Calculated properties

Ru$_2$ZrSi (Fm$\bar{3}$m)
functional: r2SCAN meta-GGA
elastic shear modulus: 113 GPa
E-modulus: 293 GPa

Na3VMn6Ga2As8 (P-3m1)
functional: r2SCAN meta-GGA
elastic shear modulus: 23 GPa
E-modulus: 60 GPa

Fe$_3$Co$_9$Si$_3$B (I4mm)
functional: r2SCAN meta-GGA
elastic shear modulus: 113 GPa
E-modulus: 294 GPa

MgZnAsI (R$\bar{3}$m)
functional: r2SCAN meta-GGA
elastic shear modulus: 13 GPa
E-modulus: 33 GPa

V$_3$B$_7$O$_{13}$I (F$\bar{4}$3c)
functional: r2SCAN+U
elastic shear modulus: 101 GPa
E-modulus: 251 GPa

La$_8$Mg$_2$P$_3$S$_6$ (P2/m)
functional: r2SCAN+rVV10
elastic shear modulus: 46 GPa
E-modulus: 116 GPa

LuYO$_2$(O$_2$) (Cm)
functional: r2SCAN meta-GGA
elastic shear modulus: 69 GPa
E-modulus: 181 GPa

CdNiPtO$_4$ (P4$_1$22)
functional: r2SCAN+U
elastic shear modulus: 42 GPa
E-modulus: 117 GPa